DFT results

| Crystal | Space group | System | Method | Density of states N(E) averaged over approximately EF ± 0.2 eV [states/eV per atom] | Average band velocity magnitude at EF [10⁵ m/s] |
|---|---|---|---|---|---|
| TiRh | P4/mmm | +1% biaxial strain in the (001) plane | HSE06 | 0.767 | 5.396 |